Computed values

Calculations on rhombohedral SrCdSn2O6 (R3) with a calculation of effective masses (r2SCAN on HSE06's structure, without spin-orbit coupling) yield an avg. m_h* of 3.85 m_e, a DOS effective mass of electrons m_de of 0.27 m_e, an electron effective mass in the lightest direction of 0.27 m_e, a largest principal value of the conduction-band effective mass tensor of 0.29 m_e, a splitting between the lowest and next conduction bands at the conduction band minimum of 4.46 eV and a density of states effective mass of holes m_dh of 8.50 m_e.

With r2SCAN+rVV10, averaged at 300 K, we obtain for orthorhombic CdSiAs2 (Pna21) an avg. m_h* of 0.37 m_e.

With r2SCAN, averaged at 300 K, we obtain for rhombohedral NaZn4P3 (R-3m) an avg. m_h* of 0.54 m_e.

With r2SCAN, averaged at 300 K, we obtain for monoclinic FeRuP8 (C2) an avg. m_h* of 0.571 m_e.

With r2SCAN+D4, averaged at 300 K, we obtain for orthorhombic TaNS (Pmmn) an avg. m_h* of 0.29 m_e.

Calculations on trigonal SrCd2P2 (P-3m1) with r2SCAN, averaged at 300 K yield an avg. m_h* of 0.43 m_e.

Calculations on tetragonal LiBa2AgH6 (P4/mmm) with a calculation of effective masses (r2SCAN on HSE06's structure, without spin-orbit coupling) yield an avg. m_h* of 0.19 m_e, a DOS effective mass of electrons m_de of 1.14 m_e, an electron effective mass in the lightest direction of 0.53 m_e, a largest principal value of the conduction-band effective mass tensor of 0.56 m_e, a splitting between the lowest and next conduction bands at the conduction band minimum of 0.00 eV and a density of states effective mass of holes m_dh of 0.18 m_e.

Calculations on rhombohedral Tl3AsS3 (R3m) with r2SCAN+rVV10, averaged at 300 K yield an avg. m_h* of 0.71 m_e.

Calculations on cubic Cs2HgMnCl6 (Fm-3m) with r2SCAN+U+rVV10, averaged at 300 K yield an avg. m_h* of 0.59 m_e.

Calculations on orthorhombic TlAsS4 (Pnc2) with r2SCAN, averaged at 300 K yield an avg. m_h* of 0.55 m_e.

Calculations on monoclinic AlSi3As (Cc) with a calculation of effective masses (r2SCAN on HSE06's structure, without spin-orbit coupling) yield an avg. m_h* of 0.33 m_e, a DOS effective mass of electrons m_de of 0.63 m_e, an electron effective mass in the lightest direction of 0.23 m_e, a largest principal value of the conduction-band effective mass tensor of 0.79 m_e, a splitting between the lowest and next conduction bands at the conduction band minimum of 0.86 eV and a density of states effective mass of holes m_dh of 0.83 m_e.

Calculations on orthorhombic Hg2MoO4 (Cmcm) with r2SCAN, averaged at 300 K yield an avg. m_h* of 0.98 m_e.